| formula | symmetry | case | functional | remark | result |
|---|---|---|---|---|---|
| Y2Hf3Zn2 | R3m | Ga substituting for Zn (next to 4 Hf, 4 Y and 3 Zn), 1 in 8 | r2SCAN+SOC | doubtful: it includes the strain energy of another functional's geometry | energy of substitution -0.5 eV |
| Cu4Al | P21/m | - | EAM (force field) | - | V/N 12 Å^3/atom |
| Ca2Pd9Bi | P4/mmm | Zn dopant on a Pd site (Zn(Pd)) (site 1 of 4), substitution level 1/18 | WC | doubtful: it includes the strain energy of another functional's geometry | energy of substitution -0.2 eV |
| CoPtF6 | R-3 | (10-10) surface, 7.2 Å film | HISS | - | highest spin magnetic moment among all atomic sites 3.221 μB |
| AlIn3N3As | Pm | - | HSE06 | - | calculated bandgap energy 0.0 eV |
| InAlSe2 | P-1 | - | WC | - | directional harmonic mean hole mass ⟨1/m_h*⟩⁻¹ 0.331 m_0 |
| LaH2I | R-3m | sheet, 1 layer | HSE06+D3 | - | height difference Δz between the highest and lowest atoms 7.874 angstrom; unit cell dimension a 4.089 angstrom |
| Sc2ZrAl6 | P6/mmm | Ti dopant on a Zr site (Ti(Zr)), substitution level 1/6 | r²SCAN | - | energy of substitution 0.6 eV |
| SrPd2In(10-10) surface | R-3m | t_film = 8.0 Å | HSE06 | - | calculated bandgap energy 0.0 eV |
| ordered GaP0.5Sb0.5(11-20) surface | P3m1 | t_film = 4.1 Å | LDA | - | ionisation energy 5.5 eV |
| Co5Pt4 | - | thin film exposing the (110) face, ≈11-Å-thick layer, film plane {100} in the underlying cubic frame, outermost Co exchanged for Ni | HSE06 | - | total magnetic moment per atom 1.2 Bohr magnetons per atom |
| AuAg8In3 | P3m1 | Ni dopant on an Ag site (Ni(Ag)) (site 7 of 8), substitution level 1/32 | PBEsol | - | DOS within ~0.4 eV of E_F 0.296 states/eV per atom |